r²SCAN+rVV10 run on hydrogenated amorphous silicon carbonitride (a-SiCN:H, 39 at.% H, Si36N22C28H54 cell), reaction Si-H + HCl → Si-Cl + H2 of one molecule with one Si-H bond, at one 1.5 Å bond picked for a low transition state, with the attacked Si bonded to 1 H, 2 N and 1 C, and the leaving H to 1 Si, with the molecule beside it, before it reacts (remark: the glass is a bond-switching model) finished: Bader charge of the attacked Si = 2.94 e, Bader charge of the leaving H = -0.64 e, Bader charge of the molecule's Cl = -0.45 e, Bader charge of the transferred H = 0.34 e
r²SCAN+rVV10 run on organosilicate glass (SiCOH) with CH3/Si = 2/3 (Si27C18O45H54 model), reaction Si-O + NH3 → Si-NH2 + H-O of one molecule with one Si-O bond, before reaction, molecule next to a 1.61 Å scissile bond chosen as representative, where the attacked silicon has 4 O ligands and the leaving oxygen binds 2 Si at 139° to the bond (remark: the glass is a bond-switching model) finished: Bader charge of the attacked Si = 3.26 e, Bader charge of the leaving O = -1.63 e, Bader charge of the molecule's N = -1.18 e, Bader charge of the transferred H = 0.41 e